perovskite KZnF3 (Pm-3m)
functional: rSCAN
electron effective mass: 0.46 electron masses

Sn2SeTe (Amm2), +3% biaxial strain in the (001) plane
functional: DFT (LDA)
volume: 29.3 Å³ per atom

BaSrRu2O6 (Imm2)
functional: DFT (LDA)
lowest optical phonon at the zone centre (negative if imaginary): -56.59 cm⁻¹

B3PAsSb (P3m1, trigonal)
functional: DFT (LDA)
hole mass (harmonic mean over directions): 0.259 m_e
shear modulus (Hill average): 122.2 GPa
Young's modulus (Hill average): 282.1 GPa
elastic constant C11: 308.0 GPa
elastic constant C12: 54.95 GPa